Calculated properties

TiSi₂ (space group Fddd, orthorhombic), freestanding 1.24 nm thick membrane with (010) surface orientation, made, shortest axis: a, longest axis: c, atomic layers: 18, termination: Si on both faces (cut 0.72 Å above the next Ti layer), top-face adsorbate: ordered Cl, coverage: 4.9 atoms/nm², temperature: 300 K, transport direction: [100] by RPBE on rescaled r2SCAN geometries (remark: not checked against measurements) → ballistic conductance per width (Fermi level shifted by -0.2 eV) 8.35 G₀/nm, ballistic conductance per width (Fermi level shifted by -0.1 eV) 7.91 G₀/nm, ballistic conductance per width (Fermi level shifted by +0.1 eV) 6.25 G₀/nm, ballistic conductance per width (Fermi level shifted by +0.2 eV) 6.08 G₀/nm
Ru(acac)(a) → Ru(CH₃C(O)CHC(CH₂)O)(a) + H(a) over Ru(10-11), acac: acetylacetonate by RPBE//rev-vdW-DF2 (remark: close to its periodic image, so may depend on the cell's size) → activation barrier from the adsorbed reactant 0.31 eV
amorphous In-Ga oxide (In:Ga = 2:1), O atom (bonded to 3 In; 3.92 Å from the defect) at interstitial H (charge -1; as H on metal; nearest metals Ga at 1.7 Å, In at 1.9 Å, Ga at 3.0 Å, In at 3.2 Å and In at 3.4 Å) by r2SCAN (remark: such values missed their lab check; a learned potential made the glass; the structure isn't a minimum in HSE06; usually not the lowest form at this charge) → quadrupole coupling C_Q of ¹⁷O 2.74 MHz, field-gradient asymmetry η 0.28
non-crystalline In–Ga–Zn oxide with [In]:[Ga]:[Zn] = 2:3:1, Ga atom (bonded to 4 O; 3.33 Å from the defect) at interstitial H (charge -1; as a hydroxyl; nearest metals Ga at 2.4 Å, Zn at 2.6 Å, In at 2.8 Å, Ga at 3.0 Å and Ga at 3.1 Å) by HSE06 on r2SCAN geometries (remark: such values missed their lab check; a learned potential made the glass; metals trap two of the electrons, and in HSE06 such forms are almost never as stable as charge +1; includes a lasting rearrangement of the glass) → quadrupole coupling C_Q of ⁷¹Ga 23.4 MHz
non-crystalline SiOCN with 11 atom % H (represented by Si₄₀O₄₀N₁₈C₁₀H₁₄), reaction Si-O + CH3OH → Si-OCH3 + H-O of one molecule with one Si-O bond, mean of representative bonds, n = 3 by r2SCAN+rVV10 (remark: this method missed its lab check on reaction energies; the glass is a bond-switching model; at some sites the attacked bond doesn't fully break) → reaction energy (from the free gas and the empty glass, negative if favourable) 1.42 eV
zinc-blende GaP (space group F-43m), O on P's site next to a vacancy of Ga, charge 0, spin 1, about C3v symmetry by r2SCAN on HSE06 geometries (remark: such values missed their lab check; not corrected for spin contamination) → zero-field splitting D (spin-spin part only) 758 MHz, size of the zero-field splitting E (spin-spin part only) 0.00 MHz
4H-SiC (space group P6₃mc, hexagonal), Co interstitial, 4H, Q = +1, 2 unpaired e⁻ by HSE06 → on-site force constant of Co (softest direction) 11.3 eV/Å², on-site force constant of Co (intermediate direction) 20.7 eV/Å², on-site force constant of Co (stiffest direction) 20.7 eV/Å²
aqueous-phase ligand exchange between [Sn(H₃SiO₄)(OH)₃(H₂O)₂] and H₄SiO₄ yielding [Sn(H₃SiO₄)₂(OH)₂(H₂O)₂] + H₂O, ligand, in any protonation state: silicate by LC-ωPBE-D3(BJ)/SMD//B3LYP-D4 with no outer waters (remark: not checked against measurements, and ωB97M-V/SMD's mean absolute error on binding constants is 9.3 log units) → log10 of the equilibrium constant at 25 °C 3.6
non-crystalline SiBCN with 8 atom % H (represented by Si₂₈B₂₄N₅₄C₈H₁₀), reaction Si-N + CH3OH → Si-OCH3 + H-N of one molecule with one Si-N bond, at one 1.77 Å bond picked for a low transition state, with the attacked Si bonded to 3 N and 1 C, and the leaving N to 1 H, 1 B and 1 Si at angles of 108° and 146° to the bond by rev-vdW-DF2 on r2SCAN+rVV10 geometries (remark: barely checked against measurements; the glass is a bond-switching model; other bonds change too; this glass's gap and easiest reactions may be those of defects; probably about 0.2 eV too low, to judge by coupled cluster on molecules) → transition-state energy (relative to the free gas and the empty glass) -0.12 eV, activation barrier (from the molecule's lowest state beside the bond) 0.24 eV
intermediate of the gas-phase ligand exchange Rh(MeCp)(chd) + Al(CH3)3 → Rh(CH3)(chd) + Al(MeCp)(CH3)2, singlet, with both the old and the new bonds; chd: 1,3-cyclohexadiene by ωB97X-D3(BJ) → entropy at 298 K and 1 bar relative to the separated reactants -198.3 J/(mol K), Rh-Al distance (additional bond between the two reactants) 2.60 Å, Rh-Al Mayer bond order (additional bond between the two reactants) 0.24, total Hirshfeld charge on the first reactant's atoms 0.22 e
NbC (space group Fm-3m), Ni migration by the vacancy mechanism, on C's site, paired with a vacancy of C by r2SCAN (remark: not checked against measurements; activation energies built on it missed their lab check) → migration barrier (in all three dimensions) 2.53 eV, top of the highest hop in which the guest moves (above the lowest guest-vacancy pair) 1.71 eV
a shorted capacitor of polar (Pca21) Hf0.5Zr0.5O2 (001) between Mo(110) electrodes, 8 cation planes thick, ordered alloy, bcc Mo strained to fit the film, abrupt single-domain model, polarization counted from cubic fluorite, polarized from bottom to top, with one added H atom between cation planes 2 and 3 from the bottom, one per 79 Å², neutral cell, planes counted from the interface that the polarization points away from by r2SCAN+rVV10 (remark: not checked against measurements) → out-of-plane polar cation-anion offset in cation plane 2 0.21 Å, out-of-plane polar cation-anion offset in cation plane 3 0.30 Å, out-of-plane polar cation-anion offset in cation plane 4 0.30 Å, out-of-plane polar cation-anion offset in cation plane 5 0.30 Å, out-of-plane polar cation-anion offset in cation plane 6 0.30 Å, out-of-plane polar cation-anion offset in cation plane 7 0.30 Å
arsenic vacancy (V_As) close to the interface of gallium-terminated GaAs(001) with HfO₂, 4.7 Å into the GaAs from interface 1, the upper cation-terminated (001) face of GaAs against HfO2, at a site bonded to 4 Ga, Fermi level at the VBM of GaAs, against grey As by r2SCAN (remark: one site in one model; the defect moves or rebonds away from this site; not converged with the cell's size; not checked against measurements) → formation energy (charge -2) 5.00 eV
the aqueous oxidation of the Si-Si bond of SiH2-SiH2 in the ring SiH2(SiH2)5 (a cluster model of amorphous silicon) by H2O2, 3 further explicit waters, etchant at 1 mol/L, multistep oxidation by r2SCAN-D4/SMD//B3LYP-D4 (remark: this method missed its lab check; in ωB97M-V/SMD it lies below a neighboring minimum, so is no barrier from that side) → Gibbs energy of the first transition state relative to the separated reactants (Si-O forms and 2 H transfers, 25 °C) 86.5 kJ/mol
OH-covered amorphous HfO₂ (6.7 nm⁻²) whose OH was then replaced by F at 5.0 nm⁻², recoil ejection of HfF from the surface, Hf at z_top − 4.36 Å (z_top = highest atom), HfF kicked as one unit along the outward normal with its shared ligands, bonded to the surface via 5 Hf-O and 1 F-Hf, A = 1.19 nm², T = 0 K, 26.71 eV recoil, single trajectory by r2SCAN molecular dynamics (remark: may be off, as the trajectory didn't conserve energy well; a learned potential made the glass) → angle of its flight from the normal (as the HfF2O comes clear) 43 degrees, kinetic energy of its lateral motion (as the HfF2O comes clear) 0.99 eV, kinetic energy of its rotation and vibration (as the HfF2O comes clear) 1.46 eV, kinetic energy of the slab (as the HfF2O comes clear) 5.14 eV, largest displacement in the slab (as the HfF2O comes clear) 5.21 Å
the reaction Si3H8* → SiH3SiH2SiH2* + H* on Si-terminated NbSi2(10-12) precovered with 7.8 CH3 per nm², 1.53 nm² cell by rev-vdW-DF2 (remark: this method missed its lab check on clean surfaces' barriers; the surface itself rearranges; it may split as it lands; may include a further rebuilding of the surface; getting through the layer probably has a higher barrier; the top lies below the separated reactants or products) → activation barrier from the adsorbed reactant -0.02 eV
diamond-cubic Ge (space group Fd-3m), Bi on Ge's site next to S on Ge's site, at the measured lattice, charge 0, spin 1/2, about Cs symmetry, nucleus: Ge with 4 Ge at 2.44 to 2.45 Å, 2.44 Å from the atom with the most spin, mean of 2 alike by DD-PBE0 on HSE06 geometries (remark: this charge is never the stable one; sensitive to the k-mesh; the isotropic part lacks core polarization) → isotropic ⁷³Ge hyperfine coupling a -19.9 MHz, axial ⁷³Ge hyperfine coupling b (A∥ = a + 2b) -2.32 MHz
wurtzite AlN (space group P6₃mc, hexagonal), Al self-interstitial, net magnetization 1 μB (q = 0), 0 μB (q = -1), metastable geometry for q = -1 by r2SCAN (remark: such energies were too low in their lab check) → vertical photoionization energy (electron release from charge -1) 0.99 eV, vertical emission energy if radiative (hole capture at charge -1) 3.92 eV
Zn5 cluster adsorbed on clean RuAl(110), unreacted adsorbed state by PBEsol (remark: the same calculation in r2SCAN+rVV10 missed its lab check) → energy of the heaped or upright form less the flat-lying form 1.33 eV
the gas-phase protolysis WBr3Cl2 + HCl → WBr2Cl3 + HBr by CCSD(T)//ωB97X-D3(BJ) (remark: the same calculation in ωB97M-V missed its lab check on transition metals' reaction enthalpies; strong spin-orbit coupling is left out) → reaction enthalpy at 298 K 5.6 kJ/mol
MgZnO₂ in space group Pmc2₁ with 3.12% Mo substitution on the Mg sublattice, 6.6×10²⁰ cm⁻³, ordered alloy, periodic array of neutral dopants, at the undoped r2SCAN lattice, site symmetry 1, no spin-orbit coupling by TASK on r2SCAN geometries (remark: the same calculation in HSE06 missed its lab check; another form is close in energy, and other methods may prefer it; dopant states pin the Fermi level, so the carrier count is an estimate) → optical effective mass along a (undoped host with as many electrons in rigid bands) 0.414 m_e, optical effective mass along b (undoped host with as many electrons in rigid bands) 0.441 m_e, optical effective mass along c (undoped host with as many electrons in rigid bands) 0.428 m_e
alpha-Al₂O₃, C–Mg complex (C_O–Mg_Al), charge 0, spin 1/2, about C1 symmetry, nucleus: Al with 5 O at 1.87 to 1.98 Å and 1 C at 1.94 Å, 1.94 Å from the atom with the most spin by PBEsol on HSE06 geometries (remark: the isotropic part lacks core polarization) → isotropic ²⁷Al hyperfine coupling a -33.7 MHz, axial ²⁷Al hyperfine coupling b (A∥ = a + 2b) -0.39 MHz
β-Si3N4(0001) with 6.0 NH2 and 6.0 NH per nm², etch step (*N)2(*NH)Zr(NH2) + HF(g) + H2O(g) → (*N)2(*NH)ZrF + H2O(g) + NH3(g) (HF replacing NH2, with H2O as the proton's relay; Zr in place of the reacting Si atom; the site also has a dative bond to *NH), 1.50 nm² cell by rev-vdW-DF2//r2SCAN+rVV10 (remark: r2SCAN+rVV10 missed its lab check on barriers; a barrierless path may exist; a higher saddle may lie on the way; the saddle covers only a later part of the step; the saddle covers only part of the step; the saddle may be that of another motion) → reverse barrier (from the adsorbed products) 0.20 eV
Ag (space group Fm-3m), W migration by the vacancy mechanism, on Ag's site, paired with a vacancy of Ag by RPBE on r2SCAN geometries (remark: not checked against measurements) → migration barrier (in all three dimensions) 1.12 eV, top of the highest hop in which the guest moves (above the lowest guest-vacancy pair) 1.12 eV, solute-vacancy binding energy (positive if they attract) 0.02 eV
zinc-blende Si₀.₅Ge₀.₅ (space group F-43m, cubic), Mn interstitial, an ordered alloy, charge +2, spin 5/2, about Td symmetry, nucleus: Ge with 4 Si at 2.40 to 2.47 Å and 1 Mn at 2.83 Å, 2.83 Å from the atom with the most spin, mean of 6 alike by HSE06 → net spin on the atom (in its Voronoi cell) 0.035 electrons, net s spin on the atom (in its PAW sphere) 0.003 electrons, net p spin on the atom (in its PAW sphere) 0.017 electrons, net d spin on the atom (in its PAW sphere) 0.001 electrons
OH-terminated α-cristobalite SiO₂(101) bearing 4.9 single Si–OH groups per square nanometer, O atom (in C2H7O3Si; bonded to C and Si; one of 2 alike) of the adsorbed product of the step O-Si(nPr)(OMe)2* + H2O → O-Si(OH)(OMe)2* + C3H8 (earlier: Si(nPr)(OMe)3 binds at O-H and loses OMe as MeOH), adsorbate coverage of 0.61 per nm² by HSE06 ΔSCF on r2SCAN+rVV10 geometries (remark: not checked against measurements; the product may have lower forms) → core-level O 1s binding-energy shift (relative to O bonded to C and Si in gaseous Si(nPr)(OMe)3) 0.45 eV
c-BN, N self-interstitial, M_tot = 2 μ_B at q = +1, M_tot = 1 μ_B at q = 0 by HISS (remark: such values missed their lab check) → emission width at 0 K (electron capture at charge +1) 0.57 eV, emission width at 0 K (hole capture at charge 0) 0.66 eV
unsupported 4-cation-layer (010) slab cleaved from ferroelectric o-ZrO₂ (Pca21), polar c axis, coverage of 2 H₂O per 27 Å² on each face by HSE06 on r2SCAN+rVV10 geometries (remark: the same calculation in r2SCAN+rVV10 missed its lab check; the bare film is only metastable; it may have no barrier to the lower form; only metastable) → energy change from the bare film (per H2O taken up, negative if favorable) -1.493 eV
F-terminated diamond(100)-(2×1) with one F per dimer atom, etch step (*C)2(*CF)CF + H(g) → (*C)(*CF)CHF + *C• (H• breaking the C-C back bond), surface unit cell of 1.01 nm² by rev-vdW-DF2//r2SCAN+rVV10 (remark: not checked against measurements) → adsorption energy before reaction (negative if bound) -0.04 eV, reaction energy (from the separated reactants to the product) 1.30 eV
amorphous InGaZnO₄ generated with a cooling rate of 3 K/ps, O atom (bonded to 2 Ga and 1 Zn; 2.50 Å from the defect) at an O vacancy holding one H (charge -1; as H on metal; the missing O was bonded to 3 Ga; nearest metals Ga at 1.7 Å, Ga at 2.0 Å, Ga at 2.2 Å, Ga at 3.0 Å and Zn at 3.3 Å) by HSE06 on r2SCAN geometries (remark: such values missed their lab check; a learned potential made the glass; metals trap two of the electrons, and in HSE06 such forms are almost never as stable as charge +1) → quadrupole coupling C_Q of ¹⁷O 5.23 MHz
rutile (TiO₂), Rh replacing Ti, M_tot = 1 μ_B at q = 0, M_tot = 0 μ_B at q = -1 by HISS (remark: depends on the cell's size; such values missed their lab check) → emission width at 0 K (electron capture at charge 0) 0.55 eV
Ni (space group Fm-3m, cubic), free-standing [100] nanowire (d = 0.48 nm), 6-atom repeat unit by PBEsol (remark: not checked against measurements) → excess energy over the bulk crystal (0 K) 1.617 eV/atom, excess energy per nominal surface area (0 K) 2.99 J/m²